DFT results

Q: What does HSEsol give for CrSCl (Pmmn)?
A: The total magnetic moment per atom is 1.00 μ_B/atom.

Task: estimate the LDA result for C2CuN2Se2 (C2/m) (under 1 GPa pressure) (remark: doubtful).
Answer: total magnetic moment per atom 0.00 μ_B/atom

Task: estimate the r2SCAN+rVV10 result for MgCoSn2O6 (R3).
Answer: total magnetic moment per atom 0.30 μ_B/atom

Task: estimate the r2SCAN result for NpIr2 (Fd-3m).
Answer: total magnetic moment per atom 1.19 μ_B/atom

Task: estimate the r2SCAN result for CuNi6Mn (P4/mmm).
Answer: total magnetic moment per atom 0.93 μ_B/atom

Task: estimate the ωB97X result for VNi2PO7 (Cm) (parallel spins).
Answer: total magnetic moment per atom 0.36 μ_B/atom

Task: estimate the PBEsol result for Ni4PdMn (F-43m) (spin arrangement: tetrahedral).
Answer: total magnetic moment per atom 0.00 μ_B/atom

Task: estimate the PBEsol result for Co3Ni3RuTi (Amm2) (in the unit cell of TiRuNi3Al3).
Answer: total magnetic moment per atom 0.78 μ_B/atom

Task: estimate the r2SCAN result for PtRuBaO6 (P-31c).
Answer: total magnetic moment per atom 0.22 μ_B/atom

Q: What does PBEsol give for Co5Pt4Ni (P3m1) (remark: doubtful)?
A: The total magnetic moment per atom is 1.09 μ_B/atom.

Task: estimate the PBEsol+SOC result for CuSO4 (C2/c).
Answer: total magnetic moment per atom 0.17 μ_B/atom

Q: What does r2SCAN give for MnCsBr3 (P63/mmc) (-1% equibiaxial strain in (0001)) (remark: not the ground state)?
A: The total magnetic moment per atom is 1.00 μ_B/atom.

Q: What does PBEsol+SOC give for UAsSb (P4/nmm)?
A: The total magnetic moment per atom is 0.00 μ_B/atom.

Q: What does HSE06 give for Pt6Co2FeMn (P21/m) (remark: not the ground state)?
A: The total magnetic moment per atom is 1.41 μ_B/atom.

Task: estimate the r2SCAN result for AlNi4W (F-43m) (in the unit cell of WMn4Al) (remark: doubtful).
Answer: total magnetic moment per atom 0.21 μ_B/atom

Task: estimate the LC-ωPBE result for CrBaLi2O4 (I-42m).
Answer: total magnetic moment per atom 0.25 μ_B/atom